Computed values

Zn2SiO4 (I-42d), neutral Si interstitial, 28-atom cell, from the pure elements | r2SCAN (remark: doubtful) | defect formation enthalpy ΔH_f 4.6 eV
ordered InSe₀.₅S₀.₅ (P-3m1), sheet, 1 layer | LDA (remark: doubtful) | electron affinity (EA) 4.6 eV